DFT results

r2SCAN+rVV10 run on acetone adsorbed on amorphous SiO2 with 4.1 F per nm², coverage 0.69 per nm², intact (remark: one small patch, and a learned potential made the glass; the surface is metastable, as it has a lower form; at best metastable, as a reacted form is lower in r2SCAN+rVV10) finished: surface distortion energy = 0.10 eV, energy cost of distorting the adsorbate from its free geometry to its adsorbed geometry = 0.01 eV, interaction energy of the deformed adsorbate and surface = -0.78 eV, non-local van der Waals contribution to the adsorption energy = -0.41 eV